At the PBEsol ΔSCF on r2SCAN+rVV10 geometries level, a surface Al atom (bonded to 5 O, and to N of the adsorbate; 1.8 Å below the adsorbate-free surface's top heavy atom) beside intact adsorbed W(NtBu)2(NMe2)2 on amorphous Al2O3 surface with OH at an areal density of 7.2 nm⁻² (0.45 nm⁻² coverage) (remark: its lab check passed, but had no case like this; one small patch, and a learned potential made the glass; the surface is metastable, as it has a lower form; its calibration, in a metal, may not carry over; at best metastable, as a reacted form is lower) shows an Al 2p3/2 BE (vs. E_vac of the adsorbate-free surface, one-point calibration to experiment) of 79.14 eV.
At the r2SCAN ΔSCF on r2SCAN+rVV10 geometries level, a surface Al atom (bonded to 3 N and F; 1.8 Å below the adsorbate-free surface's top heavy atom) beside intact adsorbed HF on AlN(0001), with three F for every four top Al atoms (coverage 1.00 per nm²) (remark: its lab check passed, but had no case like this; the slab has an unscreened polarization field; partly dissociated, with a bond stretched by over 18%; the slab's own field lowers the top's lines by roughly 0.55 eV against the substrate's; its calibration, in a metal, may not carry over; a bond of the surface opens) shows an Al 2p3/2 BE (vs. E_vac of the adsorbate-free surface, one-point calibration to experiment) of 81.02 eV.